DFT results

rhombohedral Bi₃AsTe₆ (R3m) by r2SCAN+rVV10 (remark: no self-trapped carrier was found) -> electron self-trapping energy 0.00 eV, self-trapping energy of an electron on a metal or metalloid 0.00 eV
monoclinic HgMoO₄ (C2/c) by DFT-r2SCAN (remark: no self-trapped carrier was found) -> electron self-trapping energy 0.00 eV
tetragonal ZnSb₂O₆ (P4₂/mnm) by DFT-r2SCAN (remark: no self-trapped carrier was found) -> electron self-trapping energy 0.00 eV, self-trapping energy of an electron on a metal or metalloid 0.00 eV
monoclinic Ca₅ZnO₆ (C2/m) by r2SCAN+rVV10 -> electron self-trapping energy 0.56 eV, depth of the self-trapped electron's level 2.12 eV
trigonal LaHfSbO₆ (P312) by DFT-r2SCAN -> electron self-trapping energy 0.55 eV, depth of the self-trapped electron's level 1.98 eV
orthorhombic Sr₄SnO₆ (Cmce) by DFT-r2SCAN (remark: no self-trapped carrier was found) -> electron self-trapping energy 0.00 eV
monoclinic LaNb₃O₉ (C2/m) by DFT-r2SCAN (remark: no self-trapped carrier was found) -> electron self-trapping energy 0.00 eV
rhombohedral Ba₃Lu₄O₉ (R3) by DFT-r2SCAN (remark: no self-trapped carrier was found) -> electron self-trapping energy 0.00 eV
tetragonal Ba₂YTaO₆ (I4/m) by DFT-r2SCAN (remark: no self-trapped carrier was found) -> electron self-trapping energy 0.00 eV
Ba2InTaO6 (Fm-3m) by DFT-r2SCAN -> electron self-trapping energy 0.62 eV, depth of the self-trapped electron's level 1.58 eV, depth of the level of an electron self-trapped on Ta 1.58 eV
pyrochlore Sc₂Si₂O₇ by DFT-r2SCAN -> electron self-trapping energy 0.60 eV, depth of the self-trapped electron's level 1.41 eV
cubic ZrOS by DFT-r2SCAN (remark: no self-trapped carrier was found) -> electron self-trapping energy 0.00 eV, self-trapping energy of an electron on a metal or metalloid 0.00 eV
α-SrTa₂O₆ by DFT-r2SCAN (remark: no self-trapped carrier was found) -> electron self-trapping energy 0.00 eV, self-trapping energy of an electron on a metal or metalloid 0.00 eV
β-TeO₃ by DFT-r2SCAN (remark: no self-trapped carrier was found) -> electron self-trapping energy 0.00 eV
tetragonal Pb₃TiO₅ (P4mm) by r2SCAN+rVV10 -> electron self-trapping energy 0.18 eV, depth of the self-trapped electron's level 0.74 eV, self-trapping energy of an electron on a metal or metalloid 0.18 eV
tetragonal BaTe₃ (P4̄2₁m) by DFT-r2SCAN (remark: no self-trapped carrier was found) -> electron self-trapping energy 0.00 eV, self-trapping energy of an electron on a metal or metalloid 0.00 eV